First-principles data

compound  system  functional  remark  result
gaseous TiF2(NMe2)2  name: bis(dimethylamido)difluorotitanium  G0W0@ωB97X-D3(BJ)//ωB97X-D3(BJ)  not checked against measurements  binding energy of occupied level 1, counted from the highest, with levels of like energy grouped 8.8 eV; binding energy of occupied level 2, counted from the highest, with levels of like energy grouped 9.2 eV; binding energy of occupied level 3, counted from the highest, with levels of like energy grouped 11.6 eV; binding energy of occupied level 4, counted from the highest, with levels of like energy grouped 11.9 eV; binding energy of occupied level 5, counted from the highest, with levels of like energy grouped 13.4 eV; binding energy of occupied level 6, counted from the highest, with levels of like energy grouped 13.5 eV
dissociation of adsorbed HCHO into adsorbed CH2 and O on the Ir(111) surface precovered with 1.9 MeCp ligands per nm²  surface cell area 1.61 nm²  harmonic transition-state theory on rev-vdW-DF2  this method missed its lab check on clean surfaces' barriers; an adsorbed state may be short-lived  base-10 logarithm of the per-site reverse rate constant in s⁻¹ at 300 °C and unit coverages 2.7